Calculated properties

Crystal  Space group  Theory  Remark  Mixing energy relative to MgSc2Sn2 and MgSc2Si2 in the P4/mbm structure [meV/atom]
magnesium scandium tin silicide (Mg2Sc4SnSi3)  Amm2, No. 38  SCAN+rVV10  doubtful: it includes the strain energy of another functional's geometry  24.51
magnesium scandium tin silicide (MgSc2SnSi)  Pmc21, No. 26  SCAN+rVV10  doubtful: it includes the strain energy of another functional's geometry  34.61
Mg2Sc4Sn3Si  Amm2  SCAN+rVV10  doubtful: it includes the strain energy of another functional's geometry  21.82